DFT results

crystal; system; method; remark; result
Al2O3/Al0.25Ga0.75N(0001) interface with a nearby oxygen vacancy; 1.1 Å inside the amorphous Al2O3 from interface 1, where it meets the Ga face (0001) of Al0.25Ga0.75N, site with bonds to 2 Al and 1 Ga; HSE06; "one site in one model; a lower structure may be missing; this method missed its lab check"; "E(+2/0) − EV, with EV of Al0.25Ga0.75N 2.61 eV; (+2/0) charge transition level below the CBM of Al0.25Ga0.75N 1.11 eV; (+2/0) charge transition level above the VBM of amorphous Al2O3 2.92 eV; separation between the amorphous Al2O3 conduction-band edge and the +2/0 trap level, EC − Et 2.52 eV"
V_N near the Si3N4/Al0.25Ga0.75N interface on the polar faces of Al0.25Ga0.75N; 5.3 Å deep in a-Si3N4 on N-face Al0.25Ga0.75N (000-1), interface 2, 3 Si neighbours; HISS; "one site in one model; one charge is only metastable; includes a wider rearrangement of the stack; a lower state of another sort isn't counted; the same calculation in HSE06 missed its lab check"; E(+1/0) − EV, with EV of Al0.25Ga0.75N 5.39 eV
Ga dangling bond (backed by three N) with added F near the interface of SiO2 on the polar faces of Al0.25Ga0.75N; 0.5 Å from interface 1 on the Al0.25Ga0.75N side, metal-face Al0.25Ga0.75N(0001) in contact with SiO2; HISS; "one site in one model; one charge is only metastable; a lower structure may be missing; the passivant doesn't stay bonded at the defect; the defect moves or rebonds away from this site; the same calculation in HSE06 missed its lab check"; E(-1/-2) − EV, with EV of Al0.25Ga0.75N 4.84 eV